Calculated properties

polar orthorhombic ZrO2 (space group 29) with a cation-site Sn fraction of 6.25%, coherent with the (111) plane of the polar phase at +2% biaxial strain, in its own most stable orientation, one SQS supercell (Zr30Sn2O64) by LDA (remark: not checked against measurements) => energy difference from the polar Pca2_1 film, E − E_film(Pca2_1) 0.0 meV per formula unit
the reaction NiCp(NO)* → Ni(Cp)* + NO* on Ni-terminated δ-Ni2Si(100) (axes b < a < c) precovered with 7.6 H per nm², 1.05 nm² cell by harmonic transition-state theory on rev-vdW-DF2 (remark: this method missed its lab check on clean surfaces' barriers; the layer rearranges into a higher form than its reference, and a lower one may exist; may be too fast, as any rise to the separated fragments isn't counted) => log10 of the forward rate constant in s⁻¹ at 200 °C 7.4, log10 of the forward rate constant in s⁻¹ at 300 °C 8.4, log10 of the forward rate constant in s⁻¹ at 400 °C 9.1, log10 of the reactive sticking coefficient at 300 °C, neglecting site blocking by the layer 0.0
dissociation of adsorbed SiBr2N(CH3)2 into adsorbed SiBrN(CH3)2 and Br on Si/Ti-terminated C54 TiSi2(131) (a < b < c setting) by RPBE//rev-vdW-DF2 (remark: not checked against measurements; a bond is so stretched that an adsorbate may be little more than its pieces; a pose with a barely broken bond is lower) => ΔE_rxn (species adsorbed separately) -0.39 eV
a-As2Se3, one Ar atom by transition-state theory on PBE0-D3(BJ) on r²SCAN+rVV10 geometries (remark: not checked against measurements; a learned potential made the glass; uncertain by an order of magnitude or more; a real film may be far more permeable; in some cells one of the path's saddles is unconfirmed, so the barrier may be too low, or a lower path may be missing, or the top is approximate, as no saddle converged) => log10 permeability in mol/(m s Pa) at 25 °C (dilute-gas limit, median of 5 cells) -30.3, log10 permeability in mol/(m s Pa) at 200 °C (dilute-gas limit, median of 5 cells) -24.3, log10 permeability in mol/(m s Pa) at 400 °C (dilute-gas limit, median of 5 cells) -21.2
3C-SiC, substitutional boron impurity at the carbon site paired with a substitutional boron impurity at the carbon site, 3C polytype, charge +1, spin 1/2, about Cs symmetry, nucleus: Si with 3 C at 1.88 to 1.89 Å and 1 B at 1.96 Å, 1.96 Å from the atom with the most spin, mean of 2 alike by HSE06 (remark: probably depends on the cell's size) => Voronoi spin population of the atom 0.016 electrons, Ns↑ − Ns↓ in the atom's PAW sphere -0.001 electrons, l = 1 component of the spin population in the atom's PAW sphere 0.010 electrons, Nd↑ − Nd↓ in the atom's PAW sphere 0.007 electrons
Ge_2O≡Ge dangling bond near the Ge(001)/HfO2 interface, 0.4 Å into the Ge from interface 2, the lower (001) face of Ge against HfO2, total charge 0, reaction: Ge-H → bare Ge + H in a nearby bond by r²SCAN (remark: one path at one site in one model; not checked against measurements) => ETS − EIS 1.68 eV, reverse activation energy 0.52 eV, energy of the final state relative to the initial state 1.16 eV
the gas-phase ion-pair formation e⁻ + SbCl2(SMe) → SbCl2⁻ + SMe⁺ (rearranged) + e⁻ by r²SCAN-D4//ωB97X-D3(BJ) (remark: not checked against measurements; a ground state's spin is unsure) => 0 K thermochemical threshold energy 8.71 eV
Mo(acetylacetonato)3 on (110)-oriented Mo with predeposited Al at an areal density of 14.3 atoms/nm², 1.75 nm² cell, acac: acetylacetonate by rev-vdW-DF2 => longest C–C bond in the adsorbed species 1.50 Å, longest molybdenum-oxygen bond length in the adsorbate 2.05 Å, longest carbon-oxygen bond length in the adsorbate 1.30 Å
silicon vacancy (V_Si) in the vicinity of the Si(111)-SiO2 interface, 1.9 Å into the Si from interface 1, at a site bonded to 4 Si by HSE06 (remark: one site in one model; this method missed its lab check) => isotropic hyperfine coupling constant A_iso of the 29Si nucleus with the most spin density, charge state -1 -346.3 MHz
a-HfO2/ML-MoS2, O atom (bonded to 1 O at 1.46 Å and 3 Hf at 2.09 to 2.29 Å; 1.5 Å from the defect's centre; 2.4 Å into the amorphous HfO2 from the interface) at an O dangling bond (backed by three Hf) (charge +1; 1.5 Å into the amorphous HfO2 from the interface) in a stack by HSE06 ΔSCF on HSE06+D3(BJ) geometries (remark: atoms' shifts narrowly missed their lab check; one small model of the interface; the defect has rebonded away from its first site) => ΔEB(O 1s) relative to the same atom in the defect-free system 3.52 eV
(101) surface of α-cristobalite SiO2 with a single-silanol density of 4.9 nm⁻², etch step (*O)SiF(CH3)2 + HF(g) + NH3(g) → *OH + NH3(g) + SiF2(CH3)2(g) (HF breaking the last Si-O back bond, with NH3 as the proton's relay), 1.63 nm² supercell by r²SCAN+rVV10 => position of the slab's highest filled level prior to reaction, with the vacuum level set to zero -7.69 eV, vacuum-referenced lowest unoccupied eigenvalue of the slab prior to the step -1.24 eV, slab HOMO energy vs. vacuum after reaction, with any gas-phase product removed -8.33 eV, position of the slab's lowest empty electronic level after the step and loss of any gaseous product (vacuum level set to zero) -1.61 eV
Co–CH3C(O)CC(CH3)O bond cleavage, Co(CH3C(O)CC(CH3)O)* → Co* + CH3C(O)CC(CH3)O*, on Co/Si-terminated CoSi2 (110) by harmonic transition-state theory on rev-vdW-DF2 (remark: this method missed its lab check on barriers; the surface itself rearranges; the barrier may be too low, as DFT didn't follow the whole path) => log10 kb (s⁻¹ per site, unit coverages) at 300 °C 5.8
Hf(NH2)Cl3 + NH3 → Hf(NH2)2Cl2 + HCl (gas-phase protonolysis) by PBE0-D3(BJ)//ωB97X-D3(BJ) (remark: the same calculation in ωB97M-V missed its lab check on activation energies; the saddle lies below the separated products) => enthalpy barrier at 298 K with respect to the free reactants on the singlet potential energy surface 79.1 kJ mol⁻¹
amorphous indium-zinc oxide (5:1 In:Zn), H atom (neighbours In at 1.78 Å (which has 5 O), In at 2.27 Å (5 O); nearest O at 2.46 and 2.52 Å) at interstitial H (charge -1; as H on metal; nearest metals In at 1.8 Å, In at 2.3 Å, In at 2.5 Å, In at 3.1 Å and In at 3.1 Å) by LAK on r²SCAN geometries (remark: such values missed their lab check, which had only other elements; a learned potential made the glass; usually not the lowest form at this charge; includes a lasting rearrangement of the glass) => ²H NMR quadrupolar coupling parameter C_Q 0.054 MHz, quadrupolar asymmetry 0.31
gaseous P(SiH3)3, name: tris(silyl)phosphine by G0W0@ωB97X-D3(BJ)//ωB97X-D3(BJ) => binding energy of occupied level 7, counted from the highest, with levels of like energy grouped 18.0 eV
ZrHfO4 [Pc], hydrogen interstitial paired with a substitutional scandium impurity at the hafnium site, polar orthorhombic phase, Hf and Zr in alternate (001) planes, charge +1, spin 1/2, about C1 symmetry, nucleus: Zr with 7 O at 2.02 to 2.28 Å, 2.28 Å from the atom with the most spin by r²SCAN on HSE06 geometries (remark: the isotropic part lacks core polarization; in a test radical the isotropic part was over 25% off the all-electron value) => ⁹¹Zr anisotropic hyperfine coupling constant b (A∥ = a + 2b) 0.35 MHz
Si(100)-(2×1) with one OH and one H coadsorbed on each dimer in a non-alternating arrangement along the row, N atom (in a molecule with no bond to the surface; bonded to 3 C; accepting an H bond from O) of intact adsorbed NEt3, surface concentration Γ = 0.85 nm⁻² by PBEsol ΔSCF on r²SCAN+rVV10 geometries (remark: not checked against measurements; the surface is metastable, as it has a lower form) => core-level N 1s binding-energy shift (relative to N bonded to 3 C in gaseous NEt3) -0.09 eV
initially bare Ag(111), after adsorbing 6.9 Br per nm², 0.86 nm² cell by r²SCAN+rVV10 (remark: a rebuilt layer, which a real surface needn't reach) => mean Bader charge of added Br bonded to 3 Ag -0.43 e, mean Br-Ag bond length for added bromine bonded to 3 Ag 2.754 Å
In-Ga-Zn oxide (amorphous, 4:2:3 metal atomic ratio), In atom (with a share of the trapped electrons; neighbours O at 2.10, 2.22, 2.24, 2.37 and 2.45 Å; nearest metal In at 2.82 Å; 2.13 Å from the defect) at an O vacancy holding one H (charge -1; as H on metal; the missing O was bonded to 2 In and 2 Zn; nearest metals In at 1.7 Å, In at 2.1 Å, Zn at 2.3 Å, Zn at 2.3 Å and In at 3.2 Å) by HSE06 on r²SCAN geometries (remark: such values missed their lab check, which had only other elements; a learned potential made the glass; metals trap two of the electrons, and in HSE06 such forms are almost never as stable as charge +1) => C_Q(¹¹⁵In) -268 MHz, quadrupolar asymmetry 0.76
V_O + 2H defect close to the Al2O3/GaN(0001) interface, a-Al2O3/GaN(0001) Ga-face, interface 1, 2.7 Å into the a-Al2O3 by TASK (remark: one site in one model; the passivant doesn't stay bonded at the defect; includes a wider rearrangement of the stack; the same calculation in HSE06 missed its lab check) => Fermi level position above the GaN VBM where the stable charge state changes between +4 and +2 0.78 eV
SiH3Cl(ads) → SiH2Cl(ads) + H(ads) on Si-terminated RhSi(011), MnP structure with axes b < a < c, at an F precoverage of 10.1 nm⁻², 1.58 nm² surface supercell by rev-vdW-DF2 (remark: this method missed its lab check on clean surfaces' barriers; the layer has a lower arrangement that the search missed; the saddle has no imaginary mode on a rigid slab; the surface itself rearranges; counts from the reactant's rearranged layer; may include a further rebuilding of the surface; the saddle is mainly another motion than the bond's breaking; it binds differently on the clean surface) => ΔEa,app (covered − clean), with gas-phase reference states -0.04 eV
reaction AlH3(N(CH3)3)* → AlH3* + N(CH3)3* on Rh(111) precovered with 2.5 Me-amd per nm², 1.57 nm² cell, Me-amd: N,N'-dimethylacetamidinate by harmonic transition-state theory on r²SCAN+rVV10//rev-vdW-DF2 (remark: the same calculation in rev-vdW-DF2 missed its lab check on clean surfaces' barriers; it may split as it lands; no saddle, and the path may rise further; the slab's lower magnetic state isn't used; may be too fast, as any rise to the separated fragments isn't counted) => log10 of the forward rate constant in s⁻¹ at 200 °C 0.5, log10 of the forward rate constant in s⁻¹ at 300 °C 3.0, log10 of the forward rate constant in s⁻¹ at 400 °C 4.7
Au [Fm-3m], Zn on Au's site at the coherent twin boundary on (111) by PBEsol on rescaled r²SCAN geometries (VASP) (remark: not checked against measurements) => segregation energy at the site closest to the fault plane (negative = bound) -0.015 eV
clean (100) facet of the cubic polymorph of TaN (distorted structure), W atom (bonded to 5 Cl, and to N and 2 Ta of the surface) of intact adsorbed WCl5, surface concentration Γ = 0.65 nm⁻² by PBEsol ΔSCF on r²SCAN+rVV10 geometries (remark: its lab check passed, but had no case like this; the thin slab distorts; the surface is metastable, as it has a lower form; the slab is probably too thin, so it may be 0.4 eV off; its calibration, in a metal, may not carry over; less sure for a transition metal in a compound) => W 4f7/2 core-level binding energy (CLBE, Fermi-level reference, aligned to one measured peak) 31.98 eV